Simulation summary

With HSE06, we obtain for the point defect Ni_Al in wurtzite aluminum nitride in P6_3mc (overall spin moment 2 μB when the defect charge is +1, 3 μB when it is 0) (remark: such barriers missed their lab check, and real ones can be far lower) a classical capture barrier from the configuration-coordinate curves (hole capture at charge 0) of 0.05 eV and a Marcus capture barrier (hole capture at charge 0) of 0.05 eV.

Calculations on *CH2CH2I → *CH2CHI + *H over Cu(111) with harmonic transition-state theory on RPBE//rev-vdW-DF2 (remark: only an estimate, as no saddle converged; a reactant or product has no intact minimum) yield a log10 of the backward rate constant in s⁻¹ (300 °C, per site at unit coverages) of 4.6.

With r2SCAN+rVV10, we obtain for the band of the bend of SiH bonded to three Si (2 modes per cell) at the reacting site before the step Si-H* + Hf(NEtMe)4 → Si-NEtMe* + HfH(NEtMe)3 on Si(100)-(2×1)-H phase with all dimers doubly occupied as H–Si–Si–H (in-plane cell area of 1.2 nm²) a harmonic wavenumber of the band's lowest mode of 613 cm-1 and a harmonic wavenumber of the band's highest mode of 621 cm-1.

Calculations on an N atom (in C6H17HfN2O; bonded to 2 C and Hf; one of 2 alike) of the adsorbed product of the step O-Hf(NEtMe)3* + H2O → O-Hf(NEtMe)2(OH)* + HNEtMe (earlier: Hf(NEtMe)4 binds at O-H and loses NEtMe as HNEtMe) on hydroxylated monoclinic HfO2(001), with 7.6 bridging OH per nm² (coverage 0.95 per nm²) with r2SCAN ΔSCF on r2SCAN+rVV10 geometries (remark: its lab check passed, but had no case like this; the product may have lower forms) yield a core-level N 1s binding energy (from the vacuum level of the adsorbate-free surface, calibrated to one measured line) of 402.26 eV.

Calculations on Al_4/GaN(10-10) (clean surface) (prior to any reaction with the substrate) with PBEsol (remark: the same calculation in r2SCAN+rVV10 missed its lab check) yield an energy of the heaped or upright form less the flat-lying form of 1.76 eV.

Calculations on an O atom (bonded to 4 Hf at 2.13 to 2.46 Å and 1 Ti at 2.30 Å; 2.2 Å into the monoclinic HfO2(010) from the electrode's outer plane) in a stack of monoclinic HfO2(010) slab contacted on both sides by TiN(001) with r²SCAN (remark: one small model of the interface; the stack has a lower, rebuilt form) yield a Bader charge of O (ground state) of -1.45 e and a gain of electrons on the atom with a core hole (in the bands within about 1 eV of the Fermi level) of 0.00.

With r2SCAN+rVV10, we obtain for HfCl4 adsorbed on a full inhibitor layer of (dimethylamino)trimethylsilane (bound by SiMe3(NMe2) + H* → SiC3H9* + C2H7N; 3.4 per nm²) on amorphous TiO2 with 4.1 OH/nm² (A = 1.46 nm² per cell) (remark: not checked against measurements; it binds more strongly between the inhibitors; one patch of a glass that a learned potential made) a molecular adsorption energy (negative if bound) of -0.44 eV.

Calculations on a free-standing 1.24 nm thick (111) film of TiSi2 in Fddd (with a the shortest axis and c the longest, 20 atomic layers, both faces Si-terminated and cut 0.28 Å above the next Si layer, 300 K, current along [10-1]) with r²SCAN (remark: not checked against measurements; partly reconstructed from the ideal cut) yield a ballistic conductance per width of 6.14 G₀/nm, a ballistic conductance per cross-sectional area of 0.384 ×10¹⁵ S/m², a ratio to the bulk's ballistic conductance per area of 0.658 and a ratio to the bulk's conductivity (at the same constant relaxation time) of 0.340.